Simulation summary

When a Zn atom (bonded to 4 O at 1.94 to 2.01 Å) (the lower in coupling of 2 such) in indium zinc oxide (amorphous, 1 In per 2 Zn) (quenched, defect-free, sample ID 7) is calculated with LAK on r2SCAN geometries (remark: such values missed their lab check; a learned potential made the glass), the ⁶⁷Zn quadrupolar coupling constant C_Q is -15.8 MHz.
When a Zn atom (bonded to 4 O; 3.90 Å from the defect) at an O vacancy (charge 0; the missing O was bonded to 2 Ga and 1 Zn; nearest metals Ga at 1.5 Å, Ga at 1.7 Å, Zn at 2.6 Å, Zn at 3.2 Å and Ga at 3.6 Å) in gallium zinc oxide (amorphous, 2 Ga per 1 Zn) is calculated with HSE06 on r2SCAN geometries (remark: such values missed their lab check; a learned potential made the glass), the ⁶⁷Zn quadrupolar coupling constant C_Q is -13.5 MHz.
When a Zn atom (bonded to 4 O; 2.68 Å from the defect) at an O vacancy holding one H (charge +1; as H on metal; the missing O was bonded to 1 In, 1 Ga and 1 Zn; nearest metals Ga at 1.9 Å, Zn at 2.2 Å, Zn at 2.7 Å, In at 3.0 Å and Ga at 3.7 Å) in amorphous In-Ga-Zn oxide (In:Ga:Zn = 2:1:2) is calculated with LAK on r2SCAN geometries (remark: such values missed their lab check; a learned potential made the glass), the ⁶⁷Zn quadrupolar coupling constant C_Q is 21.2 MHz.
When a Zn atom (bonded to 4 O; 3.98 Å from the defect) at an O vacancy (charge +2; the missing O was bonded to 3 In and 1 Zn; nearest metals In at 2.5 Å, In at 2.6 Å, Zn at 2.7 Å, In at 2.9 Å and In at 3.4 Å) in amorphous mixed oxide of indium, gallium and zinc in the atomic proportions 3:1:1 is calculated with LAK on r2SCAN geometries (remark: such values missed their lab check; a learned potential made the glass), the ⁶⁷Zn quadrupolar coupling constant C_Q is 19.2 MHz.
We ran r²SCAN on a Zn atom (bonded to 4 O; 3.67 Å from the defect) at an O vacancy holding one H (charge -1; as H on metal; the missing O was bonded to 2 Ga and 1 Zn; nearest metals Ga at 1.5 Å, Ga at 1.5 Å, Zn at 2.0 Å, Zn at 3.8 Å and In at 3.8 Å) in InGaZnO4 with an amorphous structure (remark: such values missed their lab check; a learned potential made the glass; metals trap two of the electrons, and in HSE06 such forms are almost never as stable as charge +1) and found that its ⁶⁷Zn quadrupolar coupling constant C_Q is 30.3 MHz and its quadrupolar asymmetry parameter ηQ is 0.69.
We ran r2SCAN with semicore states on a Zn atom (bonded to 4 O at 1.91 to 2.03 Å) in amorphous Ga-Zn oxide (Ga:Zn = 1:2) (defect-free, quenched sample 7) (remark: such values missed their lab check; a learned potential made the glass; the sign means little, as η is near 1) and found that its ⁶⁷Zn quadrupolar coupling constant C_Q is 21.6 MHz.
We ran LAK on r2SCAN geometries on a Zn atom (bonded to 4 O; 2.54 Å from the defect) at interstitial H (charge -1; as a hydroxyl; nearest metals Zn at 2.4 Å, Zn at 2.5 Å, Zn at 2.7 Å, Zn at 2.8 Å and In at 2.8 Å) in indium zinc oxide (amorphous, 1 In per 5 Zn) (remark: such values missed their lab check; a learned potential made the glass; it may ionize in a larger cell; metals trap two of the electrons, and in HSE06 such forms are almost never as stable as charge +1; includes a lasting rearrangement of the glass) and found that its ⁶⁷Zn quadrupolar coupling constant C_Q is 33.5 MHz.
When a Zn atom (bonded to 4 O; to 5 O without the defect; 2.36 Å from the defect) at an O vacancy (charge 0; the missing O was bonded to 4 Zn; nearest metals Zn at 1.5 Å, Zn at 1.7 Å, Zn at 2.4 Å, Zn at 2.9 Å and Zn at 3.0 Å) in amorphous Ga-Zn oxide (Ga:Zn = 1:5) is calculated with r²SCAN (remark: such values missed their lab check; a learned potential made the glass; includes a lasting rearrangement of the glass), the ⁶⁷Zn quadrupolar coupling constant C_Q is -22.9 MHz and the quadrupolar asymmetry parameter ηQ is 0.53.